Calculated properties

r²SCAN with the gap of HSE06, with independent particles gives tetragonal TaNb2VIr4Ge4 in I-42m a k_film(365 nm) of 2.56 and a n (film, λ = 365 nm) of 3.91.
r²SCAN+U with the gap of HSE06, with independent particles predicts that NiO2 in R-3m has a k_film(365 nm) of 1.08 and a n (film, λ = 365 nm) of 4.38.